Ba2Zr3S8 in C2/m, (31-1) surface / r²SCAN+rVV10 / ionization energy: 5.92 eV
Cd2SSe2Zn in Cmc2_1, orthorhombic, (100)-oriented surface / r²SCAN+rVV10 / ionization energy: 6.11 eV
chalcopyrite As2MgSi, (110)-oriented surface / r²SCAN+rVV10 / ionization energy: 5.49 eV
orthorhombic LaO3Rh, (121)-oriented surface / r²SCAN+rVV10 / ionization energy: 4.86 eV
Ca4N4Si in P2_1/c, monoclinic, (001)-oriented surface / r²SCAN / ionization energy: 2.02 eV
Cd2In2O5 in R3m, rhombohedral, (11-20)-oriented surface / r²SCAN / ionization energy: 5.80 eV
As2CrCuS6 in C2, monoclinic, (001)-oriented surface / r²SCAN+rVV10 / ionization energy: 5.66 eV
Cd2S3Zn in Cmc2_1, orthorhombic, (010)-oriented surface / r²SCAN+rVV10 / ionization energy: 6.20 eV